Calculated properties

compound & space group & theory & result \\
\hline
Cu4Zn8Sn & I4/mmm & r²SCAN & nearest-neighbour Cu–Zn distance 2.50 Å; nearest-neighbour Zn–Sn distance 2.98 Å \\
KRb5Te3 & C2/c & r2SCAN+rVV10 & nearest-neighbour K–Te distance 3.59 Å; nearest-neighbour Rb–Te distance 3.62 Å \\
Pt2AuZn & P4/mmm & r²SCAN & nearest-neighbour Pt–Zn distance 2.63 Å; Au–Au nearest-neighbor distance 2.85 Å \\
IrMgSc & P-62m & r²SCAN & nearest-neighbour Mg–Ir distance 2.61 Å; nearest-neighbour Sc–Ir distance 2.85 Å \\
Sc3Li3SiS8 & R-3m & r²SCAN & nearest-neighbour Si–S distance 2.35 Å; nearest-neighbour Sc–S distance 2.55 Å; nearest-neighbour Li–S distance 2.62 Å \\
CuMnKAs2 & I-4m2 & r²SCAN & nearest-neighbour Cu–As distance 2.44 Å; nearest-neighbour Mn–As distance 2.44 Å; nearest-neighbour K–As distance 3.49 Å \\
C6H15Cl3N3P3 & P-1 & r2SCAN+rVV10 & nearest-neighbour C–H distance 1.09 Å; nearest-neighbour C–N distance 1.49 Å; nearest-neighbour P–N distance 1.68 Å; nearest-neighbour P–Cl distance 2.15 Å \\
BiAuPd4Mg2 & R-3m & r²SCAN & nearest-neighbour Mg–Pd distance 2.68 Å; nearest-neighbour Pd–Au distance 2.78 Å; nearest-neighbour Pd–Bi distance 2.82 Å \\